First-principles data

Within r2SCAN, Zr5Cr5P5H3 in Pmmn is found to have a highest magnetic moment on any atom of 2.41 μ_B, a J_s of 0.00 T, a modulus of the electron spin polarization P(E_F) of 0.0 % and an energy by which FM order is favored over the best competing order of -132 meV per magnetic atom.